First-principles data

strontium-doped Hf0.5Zr0.5O2, monoclinic P21/c polymorph, 3.12% cation-site substitution, 1.56% of O sites vacant as compensation, clamped to the polar phase's (111) plane at +3% biaxial strain, in its own lowest orientation, one quasi-random Zr16Hf15SrO63 cell
functional: GGA-PBEsol
remark: not checked against measurements
shortest edge of the pseudocubic cell: 4.981 Å
middle edge of the pseudocubic cell: 5.154 Å
longest edge of the pseudocubic cell: 5.346 Å

antipolar orthorhombic Hf0.5Zr0.5O2 (Pbca) with 6.25 cat.% Al, 6.25 cat.% Y and charge-compensating oxygen vacancies (3.12% of O sites), stress-free, one quasi-random Hf14Zr14Al2Y2O62 cell
functional: r2SCAN meta-GGA
remark: not checked against measurements
shortest edge of the pseudocubic cell: 5.045 Å
middle edge of the pseudocubic cell: 5.078 Å
longest edge of the pseudocubic cell: 5.228 Å

barium-doped HfO2, monoclinic P21/c polymorph, 3.12% cation-site substitution, 1.56% of O sites vacant as compensation, clamped to the polar phase's (111) plane at +2% biaxial strain, in its own lowest orientation, one quasi-random Hf31BaO63 cell
functional: GGA-PBEsol
remark: not checked against measurements
shortest edge of the pseudocubic cell: 4.942 Å
middle edge of the pseudocubic cell: 5.118 Å
longest edge of the pseudocubic cell: 5.311 Å

tetragonal (P42/nmc) Hf0.5Zr0.5O2 with Ni on 9.38% of the cation sites and compensating vacancies on 4.69% of the O sites, stress-free, one quasi-random Zr15Hf14Ni3O61 cell
functional: HSE06 hybrid DFT
remark: not checked against measurements; the tetragonal cell is distorted, and is tetragonal only on average
shortest edge of the pseudocubic cell: 5.063 Å
middle edge of the pseudocubic cell: 5.065 Å
longest edge of the pseudocubic cell: 5.132 Å

m-HfO2 (P21/c), clamped to the polar phase's (001) plane at +3% biaxial strain, in its own lowest orientation
functional: r2SCAN+rVV10
remark: not checked against measurements
shortest edge of the pseudocubic cell: 5.074 Å
middle edge of the pseudocubic cell: 5.169 Å
longest edge of the pseudocubic cell: 5.388 Å

antipolar orthorhombic (Pbca) Hf0.5Zr0.5O2 with La on 6.25% of the cation sites and compensating vacancies on 1.56% of the O sites, clamped to the polar phase's (111) plane at +1% biaxial strain, in its own lowest orientation, one quasi-random Hf15Zr15La2O63 cell
functional: r2SCAN meta-GGA
remark: not checked against measurements
shortest edge of the pseudocubic cell: 5.080 Å
middle edge of the pseudocubic cell: 5.138 Å
longest edge of the pseudocubic cell: 5.302 Å

HfO2 (Pbcn, SG 60) with titanium at 3.12% of cation sites, stress-free, one quasi-random Hf31TiO64 cell
functional: r2SCAN meta-GGA
remark: not checked against measurements
shortest edge of the pseudocubic cell: 4.895 Å
middle edge of the pseudocubic cell: 5.211 Å
longest edge of the pseudocubic cell: 5.733 Å

Si-doped tetragonal HfO2 (P42/nmc) with 6.25% of the cation sites substituted, clamped to the polar phase's (001) plane at -3% biaxial strain, in its own lowest orientation, one quasi-random Hf30Si2O64 cell
functional: DFT-LDA
remark: not checked against measurements; the tetragonal cell is distorted, and is tetragonal only on average
shortest edge of the pseudocubic cell: 4.800 Å
middle edge of the pseudocubic cell: 5.051 Å
longest edge of the pseudocubic cell: 5.202 Å

Gd,Ce-codoped m-HfO2 (P21/c), 6.25% Gd and 3.12% Ce per cation site, compensating V_O on 1.56% of O sites, stress-free, one quasi-random Hf29Gd2CeO63 cell
functional: DFT-LDA
remark: not checked against measurements
shortest edge of the pseudocubic cell: 5.081 Å
middle edge of the pseudocubic cell: 5.168 Å
longest edge of the pseudocubic cell: 5.231 Å

Ge-doped monoclinic Hf0.5Zr0.5O2 (P21/c) with 3.12% of cation sites doped and uncompensated O vacancies on 3.12% of O sites, stress-free, one quasi-random Zr16Hf15GeO62 cell
functional: r2SCAN+rVV10
remark: not checked against measurements
shortest edge of the pseudocubic cell: 5.116 Å
middle edge of the pseudocubic cell: 5.187 Å
longest edge of the pseudocubic cell: 5.304 Å

monoclinic P21/c HfO2 co-doped with Lu (3.12%) and Ta (3.12%) on the cation sublattice, stress-free, one quasi-random Hf30LuTaO64 cell
functional: GGA-PBEsol
remark: not checked against measurements
shortest edge of the pseudocubic cell: 5.100 Å
middle edge of the pseudocubic cell: 5.176 Å
longest edge of the pseudocubic cell: 5.273 Å

tetragonal (P42/nmc) HfO2 with uncompensated vacancies on 3.12% of the O sites, clamped to the polar phase's (001) plane at -2% biaxial strain, in its own lowest orientation, Hf32O62 cell
functional: r2SCAN+rVV10
remark: not checked against measurements
shortest edge of the pseudocubic cell: 4.915 Å
middle edge of the pseudocubic cell: 5.126 Å
longest edge of the pseudocubic cell: 5.187 Å

Sm-doped, O-deficient tetragonal Hf0.5Zr0.5O2 (P42/nmc) with Sm on 12.5% of cation sites and compensating vacancies on 3.12% of O sites, stress-free, one quasi-random Hf14Zr14Sm4O62 cell
functional: DFT-LDA
remark: not checked against measurements; the tetragonal cell is distorted, and is tetragonal only on average; nearer to cubic than to tetragonal
shortest edge of the pseudocubic cell: 5.080 Å
middle edge of the pseudocubic cell: 5.091 Å
longest edge of the pseudocubic cell: 5.092 Å

HfO2 + 3.12 at.% Ca (cation basis), orthorhombic Pbca, antipolar, with 1.56% of O sites empty to balance the dopant charge, clamped to the polar phase's (001) plane at +2% biaxial strain, in its own lowest orientation, one quasi-random Hf31CaO63 cell
functional: GGA-PBEsol
remark: not checked against measurements
shortest edge of the pseudocubic cell: 4.927 Å
middle edge of the pseudocubic cell: 5.122 Å
longest edge of the pseudocubic cell: 5.337 Å

monoclinic (P21/c) Hf0.25Zr0.75O2 with uncompensated vacancies on 1.56% of the O sites, stress-free, one quasi-random Zr24Hf8O63 cell
functional: r2SCAN+rVV10
remark: not checked against measurements
shortest edge of the pseudocubic cell: 5.115 Å
middle edge of the pseudocubic cell: 5.224 Å
longest edge of the pseudocubic cell: 5.268 Å

Lu-doped, O-deficient tetragonal ZrO2 (P42/nmc) with Lu on 6.25% of cation sites and compensating vacancies on 1.56% of O sites, clamped to the polar phase's (111) plane at -2% biaxial strain, in its own lowest orientation, one quasi-random Zr30Lu2O63 cell
functional: r2SCAN meta-GGA
remark: not checked against measurements; the tetragonal cell is distorted, and is tetragonal only on average
shortest edge of the pseudocubic cell: 5.089 Å
middle edge of the pseudocubic cell: 5.098 Å
longest edge of the pseudocubic cell: 5.221 Å

yttrium-doped Hf0.5Zr0.5O2, monoclinic P21/c polymorph, 6.25% cation-site substitution, 1.56% of O sites vacant as compensation, stress-free, one quasi-random Hf15Zr15Y2O63 cell
functional: r2SCAN+rVV10
shortest edge of the pseudocubic cell: 5.151 Å
middle edge of the pseudocubic cell: 5.204 Å
longest edge of the pseudocubic cell: 5.315 Å

tetragonal (P42/nmc) ZrO2 doped with Ge on 3.12% of the cation sites, plus uncompensated vacancies on 1.56% of the O sites, stress-free, one quasi-random Zr31GeO63 cell
functional: r2SCAN+rVV10
remark: not checked against measurements
shortest edge of the pseudocubic cell: 5.080 Å
middle edge of the pseudocubic cell: 5.080 Å
longest edge of the pseudocubic cell: 5.197 Å

non-polar orthorhombic (Pbcn) HfO2 with Ti on 6.25% of the cation sites, clamped to the polar phase's (001) plane at -1% biaxial strain, in its own lowest orientation, one quasi-random Hf30Ti2O64 cell
functional: r2SCAN+rVV10
remark: not checked against measurements
shortest edge of the pseudocubic cell: 4.949 Å
middle edge of the pseudocubic cell: 5.170 Å
longest edge of the pseudocubic cell: 5.649 Å

tetragonal (P42/nmc) Hf0.5Zr0.5O2 with Nd on 18.8% of the cation sites and compensating vacancies on 4.69% of the O sites, stress-free, one quasi-random Hf13Zr13Nd6O61 cell
functional: r2SCAN meta-GGA
remark: not checked against measurements; the tetragonal cell is distorted, and is tetragonal only on average; nearer to cubic than to tetragonal
shortest edge of the pseudocubic cell: 5.176 Å
middle edge of the pseudocubic cell: 5.187 Å
longest edge of the pseudocubic cell: 5.208 Å

polar orthorhombic (Pca21) HfO2 with Ce on 6.25% of the cation sites, clamped to the polar phase's (001) plane at -1% biaxial strain, in its own lowest orientation, one quasi-random Hf30Ce2O64 cell
functional: GGA-PBEsol
remark: not checked against measurements
shortest edge of the pseudocubic cell: 4.995 Å
middle edge of the pseudocubic cell: 5.106 Å
longest edge of the pseudocubic cell: 5.195 Å

antipolar orthorhombic (Pbca) Hf0.5Zr0.5O2 with Sc on 6.25% of the cation sites and compensating vacancies on 1.56% of the O sites, clamped to the polar phase's (001) plane at +2% biaxial strain, in its own lowest orientation, one quasi-random Hf15Zr15Sc2O63 cell
functional: r2SCAN+rVV10
remark: not checked against measurements
shortest edge of the pseudocubic cell: 4.939 Å
middle edge of the pseudocubic cell: 5.141 Å
longest edge of the pseudocubic cell: 5.346 Å

antipolar orthorhombic (Pbca) Hf0.5Zr0.5O2 with Sc on 6.25% of cation sites, compensating vacancies on 1.56% and uncompensated vacancies on 3.12% of O sites, stress-free, one quasi-random Hf15Zr15Sc2O61 cell
functional: r2SCAN meta-GGA
remark: not checked against measurements
shortest edge of the pseudocubic cell: 5.033 Å
middle edge of the pseudocubic cell: 5.068 Å
longest edge of the pseudocubic cell: 5.240 Å

tetragonal HfO2:Gd,Nb (P42/nmc, 12.5% Gd and 12.5% Nb relative to all cations), stress-free, one quasi-random Hf24Gd4Nb4O64 cell
functional: GGA-PBEsol
remark: not checked against measurements
shortest edge of the pseudocubic cell: 5.091 Å
middle edge of the pseudocubic cell: 5.107 Å
longest edge of the pseudocubic cell: 5.173 Å